DFT results

* HfTeS in C2/m: r2SCAN+rVV10 N(EF) with SOC 0.10 per eV per atom
* Ca3Cu3Ge in C2/m: DFT (r2SCAN) Cu 3d orbital occupancy per atom 9.8, EF-referenced center of mass of the occupied Cu 3d partial DOS -2.99 eV, Ge 4s orbital occupancy per atom 1.7, EF-referenced center of mass of the occupied Ge 4s partial DOS -8.38 eV, Ge 4p orbital occupancy per atom 3.9, EF-referenced center of mass of the occupied Ge 4p partial DOS -2.41 eV
* K2La2IrO7 in R-3c: DFT (r2SCAN) calculated bandgap 1.06 eV
* Cu3In7 in Im-3m: DFT (r2SCAN) minimum Cu–In interatomic distance 2.75 angstrom
* La2AgAl in Pmm2: DFT (r2SCAN) ε2 at 3 eV excluding the intraband (Drude) term 11, ε2 at 5 eV excluding the intraband (Drude) term 5.8
* Zr2Pt2Zn in P4/mbm: DFT (r2SCAN) ε2 at 3 eV excluding the intraband (Drude) term 17, ε2 at 5 eV excluding the intraband (Drude) term 9.3
* YHfCu4 in P4/mmm: DFT (r2SCAN) mean Y Bader volume 15.1 Å^3, mean Hf Bader volume 14.2 Å^3, mean Cu Bader volume 16.8 Å^3
* NiIr5 in Pmmn: DFT (r2SCAN) calculated bandgap 0.00 eV
* MgPdZn2 in Pmmn: DFT (r2SCAN) elastic shear modulus 28.4 GPa, Young's modulus (Y) 77.9 GPa, Poisson's ratio ν 0.37, calculated density 7.28 g cm⁻³, bulk modulus under hydrostatic loading 100 GPa, universal elastic anisotropy index 3.4
* SrCa2GaO in P4/mmm: DFT (r2SCAN) ε2 at 0.5 eV excluding the intraband (Drude) term 7.2, ε2 at 0.75 eV excluding the intraband (Drude) term 3.9, ε2 at 1 eV excluding the intraband (Drude) term 5.0, ε2 at 1.25 eV excluding the intraband (Drude) term 4.4, ε2 at 1.5 eV excluding the intraband (Drude) term 4.7, ε2 at 2 eV excluding the intraband (Drude) term 8.3
* La3Ir2Al4 in C2/m: DFT (r2SCAN) plasma frequency 2.46 eV, root mean square (RMS) electron velocity on the Fermi surface 2.91 ×10⁵ m/s, ρ0 × λ 25.6 ×10⁻¹⁶ Ω m², minimum unscreened plasma frequency 2.14 eV, maximum Drude plasma frequency 2.80 eV, resistivity scaling figure of merit ρλ for the best axis 22.2 ×10⁻¹⁶ Ω m²
* Sc7Sn3 in Immm: DFT (r2SCAN) (remark: metallic, and in good metals electrons carry most of the heat) Pugh's ductility index (B/G) 1.98, longitudinal sound velocity vL 5.00 km s⁻¹, transverse elastic wave velocity vt 2.75 km s⁻¹, Debye-averaged speed of sound 3.06 km s⁻¹, TD 321 K, minimum lattice thermal conductivity κ_min 0.72 W/(m·K)
* ZrRhPtIn in I-4m2: DFT (r2SCAN) formation energy -0.87 eV atom⁻¹
* Sr3Cr2O8 in P-1: r2SCAN+U formation energy -2.67 eV atom⁻¹
* KTm2Cu3Se5 in Cmcm: r2SCAN shifted to the HSE06 gap refractive index for 589 nm light polarised parallel to the a-axis 2.96, nb(589 nm) 2.95, nc(589 nm) 3.16
* Y6RhTe2 in P-62m: r2SCAN+rVV10 N(EF) with SOC 0.77 per eV per atom